First-principles data

compound & theory & remark & ΔrE for separately adsorbed species [eV] \\
\hline
dissociation step *CCHC(O)CHCCHC → *CCHCCHCO + *CHC on the (0001) facet of Ru & r2SCAN+rVV10//rev-vdW-DF2 & not checked against measurements & 0.10 \\
the reaction Mo(cyclo[C(CHCH3)CHCHCHCHCH])* → Mo* + cyclo[C(CHCH3)CHCHCHCHCH]* on Mo(110) & RPBE//rev-vdW-DF2 & this method puts whole depositions too far uphill & -0.30 \\